{"formula": "Ag₂BaTe₂(110) surface", "sg": "Pnma", "xc": "r²SCAN+rVV10", "surface energy [J/m2]": 0.59}
{"formula": "G-type Nd2Si2O7", "sg": "P21/c", "case": "(101) surface", "xc": "DFT (r2SCAN)", "surface energy [J/m2]": 1.04}
{"formula": "Cu2Mg2Hg3CdGa2Te10", "sg": "C2", "case": "(101) surface", "xc": "DFT (r2SCAN)", "surface energy [J/m2]": 0.27}
{"formula": "NaTa3N5", "sg": "Cmcm", "case": "(023) surface", "xc": "DFT (r2SCAN)", "surface energy [J/m2]": 1.21}
{"formula": "AlLiSiTe₄(010) surface", "sg": "Pm", "xc": "DFT (r2SCAN)", "remark": "perhaps lowered by a distortion", "surface energy [J/m2]": 0.32}
{"formula": "ordered ZnI₁.₅Cl₁.₅(201̄) surface", "sg": "C2", "xc": "DFT (r2SCAN)", "surface energy [J/m2]": 0.19}
{"formula": "B₈Cr₃Re(111) surface", "sg": "Pm", "case": "spin polarization neglected", "xc": "DFT (r2SCAN)", "surface energy [J/m2]": 2.29}
{"formula": "Bi₂O₃(210) surface", "sg": "Pbca", "xc": "r²SCAN+rVV10", "surface energy [J/m2]": 0.34}